Calculations on melt-quenched amorphous 67.5SiO2·15.1B2O3·12GeO2·5.4Li2O with r²SCAN+rVV10 (remark: a learned potential made the glass; this method failed its lab check; its conductivities tend to be low) yield a thermal conductivity at 300 K from Allen-Feldman theory of 0.762 W/(m·K) and a heat diffusivity at 300 K of 0.439 mm²/s.

Calculations on melt-quenched amorphous 55.6PbO·11.1Bi2O3·11.1BaO·22.2TeO2 with r²SCAN+rVV10 (remark: a learned potential made the glass; this method failed its lab check; its conductivities tend to be low) yield a thermal conductivity at 300 K from Allen-Feldman theory of 0.303 W/(m·K) and a heat diffusivity at 300 K of 0.173 mm²/s.